{"compound": "otherwise H-covered Si(111)", "system": "band of the Si-Si stretch of SiH2 bonded to two Si (mixed with the Si-Si stretch of SiH3 bonded to Si; one mode per cell) at the reacting site after the step Si2H6(g) → Si2H5* + H* (at two neighbouring top atoms (bare Si and bare Si)), 1.2 nm² cell", "method": "GGA-PBEsol", "remark": "not checked against measurements; the product may have lower forms; rough, from few k-points", "IR intensity per cell summed over both in-plane directions [km/mol]": 3.9}
{"compound": "gaseous Ir(Me-amd)(C2H4)2", "system": "name: (N,N'-dimethylacetamidinato)bis(ethylene)iridium", "method": "binary-encounter-Bethe (BEB) theory on G0W0 levels//ωB97X-D3(BJ)", "remark": "not checked against measurements", "electron-impact ionization rate constant (Maxwellian EEDF, T_e = 2 eV) [m³/s]": 2.4e-15, "electron-impact ionization rate constant (Maxwellian EEDF, T_e = 3 eV) [m³/s]": 1.4e-14, "electron-impact ionization rate constant (Maxwellian EEDF, T_e = 5 eV) [m³/s]": 6.7e-14, "electron-impact ionization rate constant (Maxwellian EEDF, T_e = 10 eV) [m³/s]": 2.9e-13}